* wurtzite aluminum nitride (P6_3mc), aluminum-site boron complexed with a nitrogen self-interstitial, charge +1, spin 1, about Cs symmetry, nucleus: N with 4 Al at 1.84 to 1.87 Å, 2.64 Å from the atom with the most spin: PBEsol on HSE06 geometries (remark: the ground state is unsure) ¹⁴N Fermi contact hyperfine constant 3.10 MHz, dipolar hyperfine coupling T of ¹⁴N (A∥ = A_iso + 2T) 1.48 MHz, ¹⁴N quadrupole coupling constant e²qQ/h -0.26 MHz, Voronoi spin population of the atom 0.058 electrons